DFT results

| formula | symmetry | functional | result |
|---|---|---|---|
| Al2 La3 Sn4 | C2/m, monoclinic | r2SCAN | states at Fermi level with spin-orbit coupling 0.49 per eV per atom |
| ScMg3Au12 | P4/mmm | r2SCAN | reflectance (450 nm) 50 %; reflectance (550 nm) 64 %; reflectance (633 nm) 75 %; reflectance (650 nm) 77 % |
| Bi1 F4 In1 | I41/amd, tetragonal | r2SCAN | formation energy -2.2 eV per atom |
| Co1 F6 Ge1 | R-3, rhombohedral | r²SCAN+U | shear modulus 34.2 GPa; Young's modulus 77.6 GPa; Poisson ratio 0.14; density 4.29 g/cm³; hydrostatic bulk modulus 31.2 GPa; universal anisotropy index 3.2 |